When NaSbSr (Pnma, #62) is calculated with HSE06 hybrid DFT, the computed smallest valence-to-conduction band separation at the same k-point is 1.75 eV.
We ran HSE06 hybrid DFT on AuRb$_{5}$Sn$_{4}$ (Cc, #9) and found that its computed E$_{gap}$ is 1.32 eV.
We ran r2SCAN meta-GGA on F$_{6}$Rh (Im$\bar{3}$m, #229) and found that its formation energy per atom is -1.40 eV atom⁻¹.
When CoNaNi$_{3}$O$_{8}$ (P$\bar{3}$m1, #164) (temperature: 300) is calculated with Boltzmann equation in PET-MAD, on a structure that the potential relaxed and DFT didn't, the fractional contribution of the wave-like channel to κ$_{ph}$ at T = 300 K from the BTE using a machine-learning potential (MLP) is 6 %, the Γ$_{4ph}$/Γ$_{total}$ of heat-carrying modes (300 K, BTE, ML potential) is 5 %, the phonon mean free path at which the normalized cumulative κ$_{L}$ reaches 0.5 (BTE with an MLFF, T = 300 K) is 30.1 nm, the κ$_{ph}$(300 K) along a from Boltzmann transport with a machine-learned force field is 42.26 W m⁻¹ K⁻¹, the MLIP-based phonon thermal conductivity in the b direction at 300 K from Boltzmann transport theory is 42.26 W m⁻¹ K⁻¹ and the lattice thermal conductivity along [001] at 300 K obtained by solving the BTE with MLIP force constants is 1.05 W m⁻¹ K⁻¹.